TASK on r2SCAN+rVV10 geometries run on HfS2, P-3m1 phase, with 1.04% of S replaced by As (3.1 × 10^20 cm^-3), layered bulk, neutral dopants in a periodic supercell, undoped r2SCAN+rVV10 lattice parameters, without SOC (remark: not checked against measurements) finished: calculated mean energy of the lowest minority-spin As p level in the gap (above the valence band edge) = 0.16 eV, calculated bottom of the lowest minority-spin As p level in the gap (above the valence band edge) = 0.07 eV, calculated top of the lowest minority-spin As p level in the gap (above the valence band edge) = 0.30 eV, filling of the lowest minority-spin As p level in the gap = 100 %, share on As of the lowest minority-spin As p level in the gap = 30 %